{"compound": "monoclinic hafnium(IV) oxide", "system": "H_i-F_i pair, total spin moment of 1 μB in the -1 charge state and 0 μB in the -2 charge state, with a metastable structure in the -1 charge state", "method": "HISS", "remark": "one charge is never the lowest (negative U); the pair isn't bound at some charges; such barriers missed their lab check, and real ones can be far lower", "classical e⁻ capture barrier (CCD curve crossing, q_initial = -1) [eV]": 0.12, "Marcus barrier for conduction-band electron capture by the -1 charge state [eV]": 0.17}
{"compound": "α-quartz silicon(IV) oxide", "space_group": "P3_221, No. 154", "system": "Na_i defect, total spin moment of 1 μB in the 0 charge state and 0 μB in the -1 charge state, with a metastable structure in the 0 charge state", "method": "HISS", "remark": "one charge is never the lowest (negative U); such barriers missed their lab check, and real ones can be far lower", "classical e⁻ capture barrier (CCD curve crossing, q_initial = 0) [eV]": 0.01, "Marcus barrier for conduction-band electron capture by the 0 charge state [eV]": 0.00, "Marcus barrier for hole capture in charge state -1 [eV]": 1.11}
{"compound": "4H-carborundum", "space_group": "P6_3mc, No. 186", "system": "Ta_Si defect, k configuration on the Si sublattice, M(q = 0) = 1 μ_B, M(q = -1) = 2 μ_B", "method": "HSE06 hybrid DFT", "remark": "such barriers missed their lab check, and real ones can be far lower", "classical e⁻ capture barrier (CCD curve crossing, q_initial = 0) [eV]": 0.08, "Marcus barrier for conduction-band electron capture by the 0 charge state [eV]": 0.08}
{"compound": "β-Si3N4", "space_group": "P63/m", "system": "vacancy of N next to a vacancy of Si, on the N site with 3 Si neighbours at a mean 1.73 Å, net spin 1 μB at charge 0 and 0 μB at charge -1, in a metastable form at charge -1", "method": "HSE06 hybrid DFT", "remark": "from an extrapolated curve; such barriers missed their lab check, and real ones can be far lower", "Eb,p (classical, CC diagram, q = -1 before capture) [eV]": 0.63}
{"compound": "diamond cubic elemental silicon", "system": "In_Si-Au_Si pair, spin state with total moment 1 μB for defect charge -1 and 0 μB for defect charge -2", "method": "HSE06 hybrid DFT", "remark": "such barriers missed their lab check, and real ones can be far lower", "classical e⁻ capture barrier (CCD curve crossing, q_initial = -1) [eV]": 0.01, "Marcus barrier for conduction-band electron capture by the -1 charge state [eV]": 0.01, "Marcus barrier for hole capture in charge state -2 [eV]": 1.77}
{"compound": "wurtzite gallium mononitride", "system": "Pd_Ga defect, spin state with total moment 2 μB for defect charge -1 and 1 μB for defect charge -2", "method": "DD-r2SCAN", "remark": "such barriers missed their lab check, and real ones can be far lower", "classical e⁻ capture barrier (CCD curve crossing, q_initial = -1) [eV]": 0.01, "Marcus barrier for conduction-band electron capture by the -1 charge state [eV]": 0.01}
{"compound": "monoclinic ZrO2", "space_group": "P21/c", "system": "W on Zr's site, net spin 0 μB at charge +2 and 1 μB at charge +1", "method": "HISS", "remark": "such barriers missed their lab check, and real ones can be far lower", "classical e⁻ capture barrier (CCD curve crossing, q_initial = +2) [eV]": 0.84, "Marcus barrier for conduction-band electron capture by the +2 charge state [eV]": 0.87}
{"compound": "beta-gallium sesquioxide", "system": "N_O defect, oxygen site having 3 gallium neighbours, mean distance 1.87 Å, excess of spin-up over spin-down worth 1 μB at charge 0 and 0 μB at charge -1, charge -1 relaxed to a metastable form", "method": "DD-r2SCAN", "remark": "such barriers missed their lab check, and real ones can be far lower", "classical e⁻ capture barrier (CCD curve crossing, q_initial = 0) [eV]": 0.06, "Marcus barrier for conduction-band electron capture by the 0 charge state [eV]": 0.06}
{"compound": "InGaZnO4", "space_group": "P2/m, no. 10", "system": "substitutional Tc impurity at the Ga site, ordered-cation model, N↑ − N↓ equivalent to 1 μB at q = +3 and 2 μB at q = +2", "method": "DD-r2SCAN", "remark": "such barriers missed their lab check, and real ones can be far lower", "classical e⁻ capture barrier (CCD curve crossing, q_initial = +3) [eV]": 1.27, "Marcus barrier for conduction-band electron capture by the +3 charge state [eV]": 1.46, "Eb,p (classical, CC diagram, q = +2 before capture) [eV]": 0.02, "Marcus barrier for hole capture in charge state +2 [eV]": 0.03}